First-principles data

SnZn₃Se₅ in No. 6; r2SCAN+rVV10; volume per atom 23.7 Å³ per atom
Au₄Tl₂Se₃ in No. 59; optB86b-vdW; volume per atom 25.4 Å³ per atom
BaGe₂NbN₅ in No. 19; r2SCAN+rVV10; volume per atom 15.3 Å³ per atom
Y8TiB12CO2 in P-3m1; r2SCAN; volume per atom 12.3 Å³ per atom
Ga₃Br₅ in No. 12; r2SCAN+rVV10; volume per atom 30.6 Å³ per atom
Sn₂W₃ in No. 164; r2SCAN; volume per atom 22.9 Å³ per atom
Nb₃Se₂ in No. 139; r2SCAN+rVV10; volume per atom 19.6 Å³ per atom
Ir₂Ba₂S₅ in No. 29; r2SCAN; volume per atom 22.9 Å³ per atom
VSnO₂ in No. 7; r2SCAN+U+rVV10; volume per atom 14.8 Å³ per atom
TiPtBiO₆ in No. 19; r2SCAN+rVV10; volume per atom 12.0 Å³ per atom
NbCa₃O₅ in No. 4; r2SCAN; volume per atom 13.0 Å³ per atom
Ir₃O₇ in No. 15; r2SCAN+rVV10; volume per atom 10.5 Å³ per atom
NbSr in No. 63; r2SCAN; volume per atom 31.5 Å³ per atom
PtO₅S in No. 2; r2SCAN+rVV10; volume per atom 11.0 Å³ per atom
MoAu₂PtO₆ in No. 65; r2SCAN; volume per atom 12.5 Å³ per atom
LaTh3Co2C4H2 in C2; r2SCAN; volume per atom 15.0 Å³ per atom
Zn₄Mn₄Ba₃As₄Te₅ in No. 131; r2SCAN+rVV10; volume per atom 26.4 Å³ per atom
Tl₃In₂O₁₀H₅ in No. 62; r2SCAN+rVV10; volume per atom 11.1 Å³ per atom
SnCoNiCuS₄ in No. 3; r2SCAN+rVV10; volume per atom 18.7 Å³ per atom
NbLi₅O₄ in No. 194; r2SCAN; volume per atom 9.5 Å³ per atom
AlGaNi₂S₅ in No. 186; r2SCAN; volume per atom 18.6 Å³ per atom
Nb₂SiO₇ in No. 22; r2SCAN+rVV10; volume per atom 14.3 Å³ per atom
Cd₅TiK in No. 129; r2SCAN; volume per atom 26.4 Å³ per atom
Pt₃NbSi in No. 123; r2SCAN; volume per atom 15.7 Å³ per atom